Relaxed structures from a DFT study of cyclo[C(CH3)N(CH3)SiN(CH3)] adsorbed on Ni/Si-terminated NiSi(010) (axes b < a < c)

They can include metastable forms and reference structures, such as a clean host or a free molecule. Learned potentials proposed many of the starting structures, and made any amorphous part.

A slab (C4H9N2Ni40Si41), relaxed in rev-vdW-DF2 with the first 32 atoms held:
96
Lattice="11.2008 0 0 -5.6004 10.3126 0 0 0 22.5" pbc="T T F"
Ni 1.742 0.04 6
Ni 7.342 0.04 6
Si -0.473 0.931 6
Si 5.128 0.931 6
Ni 1.058 2.618 6
Ni 6.659 2.618 6
Si 3.273 3.509 6
Si 8.873 3.509 6
Ni 1.742 5.196 6
Ni 7.343 5.196 6
Si -0.473 6.087 6
Si 5.128 6.087 6
Ni 1.058 7.774 6
Ni 6.659 7.774 6
Si -2.328 8.666 6
Si 3.273 8.666 6
Si 2.328 1.647 7.682
Si 7.928 1.647 7.682
Ni -1.058 2.538 7.682
Ni 4.542 2.538 7.682
Si 0.473 4.225 7.682
Si 6.073 4.225 7.682
Ni -1.742 5.117 7.682
Ni 3.858 5.117 7.682
Si -3.273 6.803 7.682
Si 2.328 6.803 7.682
Ni -1.058 7.695 7.682
Ni 4.542 7.695 7.682
Si 0.473 9.382 7.682
Si 6.073 9.382 7.682
Ni -1.742 10.273 7.682
Ni 3.858 10.273 7.682
Ni 7.356 0.046 9.348
Si 5.162 0.92 9.328
Ni 1.041 2.629 9.336
Si 3.231 3.525 9.315
Si 5.134 6.112 9.332
Ni 6.658 7.789 9.347
Si -2.345 8.683 9.337
Si 3.258 8.666 9.35
Ni 1.727 0.054 9.402
Si -0.477 0.927 9.356
Ni 6.687 2.63 9.381
Si 8.879 3.525 9.352
Ni 1.73 5.214 9.364
Ni 7.357 5.212 9.359
Si -0.472 6.072 9.371
Ni 1.048 7.777 9.371
Ni 4.555 2.546 10.901
Si 2.383 1.707 11.012
Ni -1.055 2.529 11.024
Si 6.023 4.268 10.986
Ni 3.849 5.138 10.978
Si -3.248 6.799 11.027
Ni -1.08 7.71 10.994
Ni 4.49 7.684 11.028
Si 6.015 9.348 11.036
Si 0.455 9.387 11.025
Ni -1.724 10.285 11.019
Si 7.949 1.617 11.059
Si 0.484 4.191 11.068
Ni -1.699 5.107 11.099
Si 2.288 6.768 11.087
Ni 3.866 10.266 11.064
Ni 1.719 0.099 12.461
Ni 6.601 2.678 12.489
Ni 7.306 5.23 12.531
Ni 7.305 0.069 12.583
Si 8.757 3.473 12.619
Ni 1.024 7.815 12.579
Ni 6.65 7.788 12.557
Si -2.436 8.662 12.644
Si 5.179 0.931 12.668
Si -0.41 1.003 12.679
Ni 1.236 2.654 12.7
Si 3.401 3.517 12.659
Ni 1.722 5.141 12.69
Si 5.169 6.053 12.679
Si -0.493 6.176 12.75
Si 3.159 8.643 12.674
N -1.515 3.202 14.221
Si 0.246 4.18 14.255
C -0.806 1.863 14.445
N 0.557 2.421 14.671
H 1.737 0.733 15.153
H 8.557 4.709 15.162
H 8.781 0.727 15.283
C 8.872 3.676 15.376
C 9.817 0.998 15.539
C 1.514 1.744 15.538
H 2.45 2.319 15.542
H 7.975 3.052 15.496
H 10.387 0.059 15.6
H -1.735 3.676 16.302
H 9.826 1.474 16.533
H 1.131 1.665 16.569

A slab (C4H9N2Ni40Si41), relaxed in rev-vdW-DF2 with the first 32 atoms held:
96
Lattice="11.2008 0 0 -5.6004 10.3126 0 0 0 22.5" pbc="T T F"
Ni 1.742 0.04 6
Ni 7.342 0.04 6
Si -0.473 0.931 6
Si 5.128 0.931 6
Ni 1.058 2.618 6
Ni 6.659 2.618 6
Si 3.273 3.509 6
Si 8.873 3.509 6
Ni 1.742 5.196 6
Ni 7.343 5.196 6
Si -0.473 6.087 6
Si 5.128 6.087 6
Ni 1.058 7.774 6
Ni 6.659 7.774 6
Si -2.328 8.666 6
Si 3.273 8.666 6
Si 2.328 1.647 7.682
Si 7.928 1.647 7.682
Ni -1.058 2.538 7.682
Ni 4.542 2.538 7.682
Si 0.473 4.225 7.682
Si 6.073 4.225 7.682
Ni -1.742 5.117 7.682
Ni 3.858 5.117 7.682
Si -3.273 6.803 7.682
Si 2.328 6.803 7.682
Ni -1.058 7.695 7.682
Ni 4.542 7.695 7.682
Si 0.473 9.382 7.682
Si 6.073 9.382 7.682
Ni -1.742 10.273 7.682
Ni 3.858 10.273 7.682
Ni 7.338 0.05 9.345
Si -0.45 0.948 9.331
Si 5.142 0.92 9.344
Ni 1.053 2.634 9.344
Si 3.244 3.519 9.331
Si 5.139 6.097 9.338
Ni 6.67 7.789 9.341
Si 3.248 8.665 9.32
Ni 1.756 0.059 9.37
Ni 6.667 2.625 9.374
Si 8.873 3.514 9.351
Ni 1.726 5.206 9.393
Ni 7.354 5.205 9.369
Si -0.483 6.098 9.363
Ni 1.038 7.787 9.379
Si -2.311 8.672 9.376
Ni 3.866 10.262 10.947
Si 7.958 1.638 11.046
Ni -1.075 2.529 11.036
Ni 4.527 2.525 10.962
Si 6.016 4.23 11
Ni 3.857 5.115 11.007
Si -3.255 6.805 11.039
Si 2.373 6.831 11.014
Ni 4.532 7.706 10.983
Si 6.068 9.364 11.007
Si 2.296 1.696 11.088
Si 0.474 4.169 11.06
Ni -1.709 5.106 11.06
Ni -1.084 7.703 11.115
Si 0.46 9.391 11.053
Ni -1.728 10.306 11.056
Ni 6.687 2.688 12.529
Ni 7.283 5.233 12.503
Ni 1.709 0.083 12.561
Ni 7.358 0.071 12.583
Si -0.4 0.88 12.563
Ni 1.827 5.205 12.562
Si -0.358 6.044 12.636
Ni 1.092 7.794 12.553
Ni 6.632 7.801 12.562
Si 5.226 0.959 12.681
Si 3.288 3.434 12.676
Si 8.848 3.569 12.718
Si 5.166 6.074 12.666
Si 3.232 8.649 12.674
Si -2.455 8.685 12.67
Ni 1.053 2.696 12.779
N -0.79 5.335 14.336
C -1.314 3.887 14.408
N 0.009 3.184 14.547
Si 1.058 4.71 14.634
H -2.409 6.547 15.016
H -0.778 7.257 15.173
H -0.49 1.257 15.315
C -1.359 6.327 15.27
H 8.033 4.258 15.454
H 1.187 1.784 15.559
C 0.142 2.126 15.561
H 8.626 2.601 15.58
C 8.943 3.654 15.578
H -1.288 5.981 16.311
H -0.111 2.481 16.573
H -1.808 3.884 16.557

A slab (C4H9N2Ni40Si41), relaxed in rev-vdW-DF2 with the first 32 atoms held:
96
Lattice="11.2008 0 0 -5.6004 10.3126 0 0 0 22.5" pbc="T T F"
Ni 1.742 0.04 6
Ni 7.342 0.04 6
Si -0.473 0.931 6
Si 5.128 0.931 6
Ni 1.058 2.618 6
Ni 6.659 2.618 6
Si 3.273 3.509 6
Si 8.873 3.509 6
Ni 1.742 5.196 6
Ni 7.343 5.196 6
Si -0.473 6.087 6
Si 5.128 6.087 6
Ni 1.058 7.774 6
Ni 6.659 7.774 6
Si -2.328 8.666 6
Si 3.273 8.666 6
Si 2.328 1.647 7.682
Si 7.928 1.647 7.682
Ni -1.058 2.538 7.682
Ni 4.542 2.538 7.682
Si 0.473 4.225 7.682
Si 6.073 4.225 7.682
Ni -1.742 5.117 7.682
Ni 3.858 5.117 7.682
Si -3.273 6.803 7.682
Si 2.328 6.803 7.682
Ni -1.058 7.695 7.682
Ni 4.542 7.695 7.682
Si 0.473 9.382 7.682
Si 6.073 9.382 7.682
Ni -1.742 10.273 7.682
Ni 3.858 10.273 7.682
Si 5.151 0.922 9.345
Ni 1.039 2.613 9.329
Si 3.238 3.518 9.324
Si 8.856 3.497 9.334
Ni 7.358 5.206 9.344
Si -0.452 6.085 9.324
Si 5.153 6.121 9.337
Si -2.332 8.682 9.341
Ni 1.736 0.04 9.394
Ni 7.349 0.044 9.36
Si -0.487 0.924 9.361
Ni 6.655 2.633 9.356
Ni 1.726 5.221 9.4
Ni 1.058 7.794 9.356
Ni 6.673 7.797 9.408
Si 3.282 8.679 9.36
Ni 3.863 5.146 10.94
Si 2.351 1.667 11.014
Ni -1.099 2.524 11.027
Ni 4.528 2.56 10.967
Si 0.466 4.138 11.03
Si 6.051 4.265 11.021
Ni -1.717 5.088 10.999
Si -3.23 6.746 11.037
Ni -1.067 7.679 10.999
Ni -1.697 10.294 11.045
Si 7.897 1.628 11.052
Si 2.322 6.879 11.075
Ni 4.531 7.705 11.08
Si 0.492 9.355 11.065
Si 6.031 9.381 11.082
Ni 3.854 10.282 11.068
Ni 1.718 0.105 12.543
Ni 1.805 5.192 12.451
Si -0.294 6.032 12.536
Ni 7.301 0.102 12.626
Ni 1.107 2.631 12.598
Ni 6.608 2.7 12.564
Si 8.727 3.471 12.617
Ni 6.742 7.745 12.609
Si -2.368 8.751 12.587
Si -0.422 0.945 12.727
Si 5.186 0.976 12.654
Si 3.271 3.486 12.675
Ni 7.327 5.251 12.707
Si 5.124 6.032 12.658
Si 3.139 8.666 12.703
Ni 0.978 7.842 12.752
N -0.981 6.199 14.236
Si -2.906 6.686 14.272
C -0.397 7.609 14.348
N -1.688 8.36 14.271
H -1.136 4.244 14.973
H -2.993 9.781 15.087
H 0.484 4.962 15.165
C -0.596 5.17 15.224
H -1.269 10.223 15.208
C -1.983 9.387 15.288
H 1.299 7.22 15.61
C 0.4 7.852 15.611
H 0.74 8.895 15.643
H -0.876 5.48 16.24
H -1.963 8.961 16.301
H -0.172 7.639 16.534

A slab (C4H9N2Ni40Si41), relaxed in rev-vdW-DF2 with the first 32 atoms held:
96
Lattice="11.2008 0 0 -5.6004 10.3126 0 0 0 22.5" pbc="T T F"
Ni 1.742 0.04 6
Ni 7.342 0.04 6
Si -0.473 0.931 6
Si 5.128 0.931 6
Ni 1.058 2.618 6
Ni 6.659 2.618 6
Si 3.273 3.509 6
Si 8.873 3.509 6
Ni 1.742 5.196 6
Ni 7.343 5.196 6
Si -0.473 6.087 6
Si 5.128 6.087 6
Ni 1.058 7.774 6
Ni 6.659 7.774 6
Si -2.328 8.666 6
Si 3.273 8.666 6
Si 2.328 1.647 7.682
Si 7.928 1.647 7.682
Ni -1.058 2.538 7.682
Ni 4.542 2.538 7.682
Si 0.473 4.225 7.682
Si 6.073 4.225 7.682
Ni -1.742 5.117 7.682
Ni 3.858 5.117 7.682
Si -3.273 6.803 7.682
Si 2.328 6.803 7.682
Ni -1.058 7.695 7.682
Ni 4.542 7.695 7.682
Si 0.473 9.382 7.682
Si 6.073 9.382 7.682
Ni -1.742 10.273 7.682
Ni 3.858 10.273 7.682
Ni 7.356 0.045 9.348
Si 5.162 0.923 9.329
Ni 1.042 2.63 9.336
Si 3.233 3.526 9.317
Si 5.133 6.11 9.333
Ni 6.656 7.789 9.346
Si -2.348 8.686 9.334
Ni 1.726 0.056 9.403
Si -0.476 0.927 9.355
Ni 6.687 2.631 9.382
Si 8.878 3.523 9.351
Ni 1.732 5.214 9.365
Ni 7.356 5.212 9.358
Si -0.468 6.071 9.368
Ni 1.05 7.778 9.37
Si 3.259 8.664 9.351
Ni 4.555 2.55 10.909
Si 2.381 1.708 11.014
Ni -1.054 2.528 11.022
Si 6.028 4.27 10.991
Ni 3.85 5.14 10.986
Si -3.248 6.799 11.023
Ni -1.079 7.713 10.983
Ni 4.49 7.681 11.032
Si 6.014 9.347 11.037
Si 0.455 9.389 11.024
Ni -1.724 10.289 11.019
Si 7.952 1.618 11.057
Si 0.486 4.186 11.07
Ni -1.7 5.106 11.089
Si 2.285 6.764 11.091
Ni 3.865 10.264 11.062
Ni 1.718 0.096 12.461
Ni 6.613 2.68 12.491
Ni 7.316 5.231 12.534
Ni 7.307 0.07 12.582
Si 8.772 3.477 12.624
Ni 1.019 7.817 12.579
Ni 6.656 7.788 12.557
Si -2.43 8.662 12.639
Si 5.185 0.937 12.664
Si -0.412 1.001 12.677
Ni 1.237 2.651 12.708
Si 3.391 3.524 12.66
Ni 1.699 5.144 12.703
Si 5.178 6.053 12.683
Si -0.504 6.18 12.735
Si 3.155 8.642 12.672
N -1.503 3.201 14.229
Si 0.271 4.168 14.303
C -0.804 1.854 14.445
N 0.564 2.397 14.672
H 1.744 0.701 15.134
H 8.56 4.703 15.167
H 8.773 0.73 15.282
C 8.872 3.669 15.379
C 9.812 0.989 15.537
C 1.518 1.706 15.533
H 7.972 3.047 15.487
H 10.373 0.044 15.591
H 2.453 2.282 15.552
H -1.746 3.664 16.312
H 9.828 1.46 16.533
H 1.129 1.611 16.56

A slab (C4H9N2Ni40Si41), relaxed in rev-vdW-DF2 with the first 32 atoms held:
96
Lattice="11.2008 0 0 -5.6004 10.3126 0 0 0 22.5" pbc="T T F"
Ni 1.742 0.04 6
Ni 7.342 0.04 6
Si -0.473 0.931 6
Si 5.128 0.931 6
Ni 1.058 2.618 6
Ni 6.659 2.618 6
Si 3.273 3.509 6
Si 8.873 3.509 6
Ni 1.742 5.196 6
Ni 7.343 5.196 6
Si -0.473 6.087 6
Si 5.128 6.087 6
Ni 1.058 7.774 6
Ni 6.659 7.774 6
Si -2.328 8.666 6
Si 3.273 8.666 6
Si 2.328 1.647 7.682
Si 7.928 1.647 7.682
Ni -1.058 2.538 7.682
Ni 4.542 2.538 7.682
Si 0.473 4.225 7.682
Si 6.073 4.225 7.682
Ni -1.742 5.117 7.682
Ni 3.858 5.117 7.682
Si -3.273 6.803 7.682
Si 2.328 6.803 7.682
Ni -1.058 7.695 7.682
Ni 4.542 7.695 7.682
Si 0.473 9.382 7.682
Si 6.073 9.382 7.682
Ni -1.742 10.273 7.682
Ni 3.858 10.273 7.682
Ni 1.77 0.043 9.346
Si -0.447 0.936 9.323
Si 8.86 3.516 9.334
Ni 7.348 5.205 9.345
Si 5.153 6.083 9.335
Ni 6.669 7.782 9.347
Si 3.225 8.67 9.302
Ni 7.333 0.061 9.353
Si 5.147 0.959 9.351
Ni 1.071 2.631 9.37
Ni 6.671 2.65 9.405
Si 3.278 3.515 9.361
Ni 1.732 5.204 9.387
Si -0.476 6.098 9.35
Ni 1.032 7.788 9.363
Si -2.306 8.655 9.378
Ni 4.503 7.707 10.94
Si 2.396 1.645 11.016
Ni -1.066 2.519 10.983
Si 0.412 4.243 11.046
Ni -1.743 5.13 11.025
Ni 3.855 5.142 10.995
Si -3.281 6.774 11.043
Si 2.325 6.829 11.03
Si 6.04 9.377 10.97
Ni -1.687 10.286 11.024
Ni 3.851 10.252 10.959
Si 7.927 1.629 11.084
Ni 4.576 2.568 11.076
Si 6.072 4.282 11.089
Ni -1.085 7.671 11.107
Si 0.48 9.352 11.063
Ni 1.733 0.067 12.509
Si -0.385 0.863 12.547
Ni 1.061 2.626 12.492
Si 8.877 3.542 12.548
Ni 1.686 5.257 12.541
Ni 6.62 7.836 12.496
Ni 7.374 0.041 12.599
Si 3.148 3.533 12.629
Ni 1.054 7.77 12.607
Si -2.418 8.691 12.628
Si 5.277 0.939 12.663
Ni 6.735 2.733 12.713
Ni 7.26 5.296 12.736
Si 5.091 6.16 12.652
Si 3.22 8.596 12.694
Si -0.517 6.053 12.824
N -1.76 3.857 14.3
C -1.563 5.357 14.467
N -3.013 5.687 14.536
H 0.141 2.991 14.73
Si 7.483 3.943 14.715
H 9.925 1.922 14.937
C -0.91 2.95 15.075
H -3.015 7.758 15.05
H 6.659 6.89 15.305
C -3.449 6.801 15.381
H 0.241 5.354 15.659
C -0.79 5.731 15.72
H -0.727 6.827 15.792
H -0.957 3.194 16.146
H -3.18 6.631 16.437
H -1.26 5.348 16.641
